Simulation summary

- junction between Mg0.25Cd0.75Se and In0.125Al0.75Ga0.125As0.0625P0.0625Sb0.875, coherently strained to (110)-oriented GaSb: HSE06 with spin–orbit coupling (remark: this method failed a lab check: barrier for electrons) CBO (In0.125Al0.75Ga0.125As0.0625P0.0625Sb0.875 − Mg0.25Cd0.75Se) 1.02 eV
- GaAs0.75Sb0.25/AlAs0.75Sb0.25 on GaAs(001): HSE06 with spin–orbit coupling CBO (AlAs0.75Sb0.25 − GaAs0.75Sb0.25) -0.0193 eV, VBO (GaAs0.75Sb0.25 − AlAs0.75Sb0.25) 0.483 eV, computed energy gap of GaAs0.75Sb0.25 0.941 eV, computed energy gap of AlAs0.75Sb0.25 1.41 eV
- junction between Cd0.9375Zn0.0625Te and Cd0.5Hg0.5Te, coherently strained to (001)-oriented CdTe: HSE06 with spin–orbit coupling CBO (Cd0.5Hg0.5Te − Cd0.9375Zn0.0625Te) -0.603 eV, VBO (Cd0.9375Zn0.0625Te − Cd0.5Hg0.5Te) -0.240 eV, computed energy gap of Cd0.9375Zn0.0625Te 1.27 eV, computed energy gap of Cd0.5Hg0.5Te 0.425 eV
- junction between PbZrO3 and LaInO3, coherently strained to (001)-oriented LaInO3: a dielectric-dependent hybrid with spin–orbit coupling (remark: this method failed a lab check: barrier for electrons) CBO (LaInO3 − PbZrO3) 0.580 eV
- junction between Al0.25In0.75P and GaAs, coherently strained to (001)-oriented GaAs: HSE06 with spin–orbit coupling CBO (GaAs − Al0.25In0.75P) -0.201 eV, VBO (Al0.25In0.75P − GaAs) -0.497 eV, computed energy gap of Al0.25In0.75P 2.00 eV, computed energy gap of GaAs 1.30 eV
- junction between β-In0.5Al0.5GaO3 and β-AlGa0.5In0.5O3, coherently strained to (−201)-oriented β-AlGa0.5In0.5O3: a dielectric-dependent hybrid with spin–orbit coupling CBO (β-AlGa0.5In0.5O3 − β-In0.5Al0.5GaO3) 0.193 eV, computed energy gap of β-In0.5Al0.5GaO3 4.76 eV, computed energy gap of β-AlGa0.5In0.5O3 5.14 eV
- junction between Ga0.4375Al0.5625Sb and InAs, coherently strained to (001)-oriented Al0.875Ga0.125Sb: HSE06 with spin–orbit coupling CBO (InAs − Ga0.4375Al0.5625Sb) -1.33 eV, VBO (Ga0.4375Al0.5625Sb − InAs) 0.294 eV, computed energy gap of Ga0.4375Al0.5625Sb 1.22 eV, computed energy gap of InAs 0.187 eV
- junction between InAs and In0.25Al0.6875Ga0.0625As, coherently strained to (001)-oriented In0.625Al0.375As: HSE06 with spin–orbit coupling CBO (In0.25Al0.6875Ga0.0625As − InAs) 0.927 eV, VBO (InAs − In0.25Al0.6875Ga0.0625As) 0.357 eV, computed energy gap of InAs 0.319 eV, computed energy gap of In0.25Al0.6875Ga0.0625As 1.60 eV
- junction between In0.125Al0.1875Ga0.6875As0.5625P0.4375 and Al0.75In0.25P, coherently strained to (110)-oriented Al0.75In0.25P: HSE06 with spin–orbit coupling CBO (Al0.75In0.25P − In0.125Al0.1875Ga0.6875As0.5625P0.4375) -0.364 eV, VBO (In0.125Al0.1875Ga0.6875As0.5625P0.4375 − Al0.75In0.25P) 0.674 eV, computed energy gap of In0.125Al0.1875Ga0.6875As0.5625P0.4375 1.90 eV, computed energy gap of Al0.75In0.25P 2.21 eV
- junction between Ge and Ge0.84375Si0.15625, coherently strained to (110)-oriented Ge: HSE06 with spin–orbit coupling CBO (Ge0.84375Si0.15625 − Ge) -0.0404 eV, VBO (Ge − Ge0.84375Si0.15625) 0.109 eV, computed energy gap of Ge 0.716 eV, computed energy gap of Ge0.84375Si0.15625 0.785 eV
- Zn0.25Mg0.75S/ZnSe on Zn0.6875Cd0.3125S(110): HSE06 with spin–orbit coupling CBO (ZnSe − Zn0.25Mg0.75S) -0.334 eV, VBO (Zn0.25Mg0.75S − ZnSe) -1.47 eV, computed energy gap of Zn0.25Mg0.75S 4.14 eV, computed energy gap of ZnSe 2.33 eV
- junction between β-Ga2O3 and β-In0.25Al0.75GaO3, coherently strained to (−201)-oriented β-In0.25Al0.75GaO3: a dielectric-dependent hybrid with spin–orbit coupling CBO (β-In0.25Al0.75GaO3 − β-Ga2O3) 0.546 eV, computed energy gap of β-Ga2O3 5.04 eV, computed energy gap of β-In0.25Al0.75GaO3 5.52 eV